Simulation summary

amorphous InGaZnO4 of low density (4.75 g/cm³), H atom (of a hydroxyl; nearest O at 0.992 and 1.73 Å; its O has Zn at 1.90 Å (which has 4 O), In at 2.12 Å (5 O)) at interstitial H (charge -1; as a hydroxyl; nearest metals Zn at 2.5 Å, In at 2.7 Å, In at 2.7 Å, Ga at 2.9 Å and Ga at 3.6 Å) / r2SCAN (remark: such values missed their lab check, which had only other elements; a learned potential made the glass; it may ionize in a larger cell; metals trap two of the electrons, and in HSE06 such forms are almost never as stable as charge +1) / quadrupole coupling C_Q of ²H: 0.211 MHz / field-gradient asymmetry η: 0.11